## LiSrSeBr [R-3m, No. 166]
r2SCAN+rVV10 results
vertical distance between the top and bottom atoms of a layer: 10.38 Å
monolayer strain on release from the crystal: -0.2 %
bulk interlayer spacing: 13.35 Å
nearest atom-pair distance across the interlayer gap: 3.94 Å

## SrSbS$_{2}$F [P4/nmm, No. 129]
r2SCAN+rVV10 results
vertical distance between the top and bottom atoms of a layer: 10.40 Å
monolayer strain on release from the crystal: 0.0 %
bulk interlayer spacing: 13.76 Å
nearest atom-pair distance across the interlayer gap: 3.45 Å

## TaOF$_{3}$ [Cmcm, No. 63]
r2SCAN+rVV10 results
vertical distance between the top and bottom atoms of a layer: 3.65 Å
bulk interlayer spacing: 4.10 Å
nearest atom-pair distance across the interlayer gap: 2.82 Å

## Y2BC [C2/m]
r2SCAN+rVV10 results
vertical distance between the top and bottom atoms of a layer: 3.08 Å
bulk interlayer spacing: 6.11 Å
nearest atom-pair distance across the interlayer gap: 3.91 Å

## GeSe [Pnma]
r2SCAN+rVV10 results
vertical distance between the top and bottom atoms of a layer: 2.59 Å
bulk interlayer spacing: 5.48 Å
nearest atom-pair distance across the interlayer gap: 3.48 Å

## NiPSe$_{3}$ [R-3, No. 148]
r2SCAN+rVV10 results
vertical distance between the top and bottom atoms of a layer: 3.18 Å
monolayer strain on release from the crystal: 0.0 %
bulk interlayer spacing: 6.56 Å
nearest atom-pair distance across the interlayer gap: 3.92 Å

## GeSb$_{3}$ [R-3m, No. 166]
r2SCAN+rVV10 results
vertical distance between the top and bottom atoms of a layer: 1.69 Å
monolayer strain on release from the crystal: -1.6 %
bulk interlayer spacing: 3.84 Å
nearest atom-pair distance across the interlayer gap: 3.33 Å

## Sn2TeSe3 [Pmn21]
r2SCAN+rVV10 results
vertical distance between the top and bottom atoms of a layer: 3.38 Å
monolayer strain on release from the crystal: -0.4 %
bulk interlayer spacing: 6.33 Å
nearest atom-pair distance across the interlayer gap: 3.72 Å

## Tl2S [P31m]
r2SCAN+rVV10 results
vertical distance between the top and bottom atoms of a layer: 3.47 Å
monolayer strain on release from the crystal: -1.8 %
bulk interlayer spacing: 6.08 Å
nearest atom-pair distance across the interlayer gap: 3.62 Å

## TaNbCTe2 [P3m1]
r2SCAN+rVV10 results
vertical distance between the top and bottom atoms of a layer: 6.24 Å
monolayer strain on release from the crystal: 0.0 %
bulk interlayer spacing: 9.78 Å
nearest atom-pair distance across the interlayer gap: 4.05 Å

## Ti$_{2}$SbSe$_{2}$ [R-3m, No. 166]
r2SCAN+rVV10 results
vertical distance between the top and bottom atoms of a layer: 6.60 Å
monolayer strain on release from the crystal: 0.0 %
bulk interlayer spacing: 9.62 Å
nearest atom-pair distance across the interlayer gap: 3.71 Å

## MnS$_{2}$O$_{6}$F$_{2}$ [P-3, No. 147]
r2SCAN+U+rVV10 results
vertical distance between the top and bottom atoms of a layer: 6.33 Å
monolayer strain on release from the crystal: -0.5 %
bulk interlayer spacing: 6.68 Å
nearest atom-pair distance across the interlayer gap: 2.97 Å

## V$_{2}$PTe$_{2}$ [R-3m, No. 166]
r2SCAN+rVV10 results
vertical distance between the top and bottom atoms of a layer: 6.00 Å
monolayer strain on release from the crystal: -0.3 %
bulk interlayer spacing: 9.50 Å
nearest atom-pair distance across the interlayer gap: 4.09 Å

## Y$_{2}$MnCo [R3m, No. 160]
r2SCAN+rVV10 results
vertical distance between the top and bottom atoms of a layer: 3.70 Å
monolayer strain on release from the crystal: 0.8 %
bulk interlayer spacing: 7.08 Å
nearest atom-pair distance across the interlayer gap: 3.91 Å

## NbS$_{2}$Br$_{2}$ [C2/m, No. 12]
r2SCAN+rVV10 results
vertical distance between the top and bottom atoms of a layer: 4.06 Å
bulk interlayer spacing: 6.49 Å
nearest atom-pair distance across the interlayer gap: 3.68 Å

## InS [R-3m, No. 166]
r2SCAN+rVV10 results
vertical distance between the top and bottom atoms of a layer: 5.15 Å
monolayer strain on release from the crystal: -0.3 %
bulk interlayer spacing: 8.14 Å
nearest atom-pair distance across the interlayer gap: 3.75 Å